* CrGe, (10-10) film, about 12 Å thick, with Sn for the outermost Ge: PBEsol mean distance to the nearest neighbour 2.425 Å, height between the outermost atoms 10.82 Å, distance from a replaced site to the nearest atom of the rest of the film 2.648 Å
* HfZrNb₂N₄ (P3m1, No. 156), (112̄0) surface, 4.6-Å-thick slab: r2SCAN mean distance to the nearest neighbour 2.053 Å, distance between the film's outermost nuclei 3.040 Å, shortest distance between two atoms 1.970 Å
* Cu₄As (I4/m, No. 87), (110) surface, 12.3-Å-thick slab: r2SCAN mean distance to the nearest neighbour 2.438 Å, distance between the film's outermost nuclei 11.04 Å, shortest distance between two atoms 2.335 Å
* Ba₂SrAu₆ (P6/mmm, No. 191), (101̄0) surface, 7.1-Å-thick slab: r2SCAN mean distance to the nearest neighbour 2.924 Å, distance between the film's outermost nuclei 4.633 Å, shortest distance between two atoms 2.696 Å
* Ru2Rh3Pt4 (C2/m), (100) surface, 5.5 Å film: r2SCAN mean distance to the nearest neighbour 2.602 Å, distance between the film's outermost nuclei 4.654 Å, shortest distance between two atoms 2.561 Å
* Ag₂Al (P4/nmm, No. 129), (100) surface, 7.1-Å-thick slab: r2SCAN mean distance to the nearest neighbour 2.760 Å, distance between the film's outermost nuclei 5.594 Å, shortest distance between two atoms 2.673 Å
* GaAl₃BAs₅ (Imm2, No. 44), (100) surface, 5.8-Å-thick slab: PBEsol mean distance to the nearest neighbour 2.343 Å, distance between the film's outermost nuclei 4.506 Å, shortest distance between two atoms 2.046 Å
* MgHgI₂, (11-20) film, ca. 8 Å thick, in the ordered crystal's own setting, outermost I sites occupied by Br: rVV10 mean distance to the nearest neighbour 2.807 Å, height between the outermost atoms 7.116 Å, distance from a replaced site to the nearest atom of the rest of the film 2.543 Å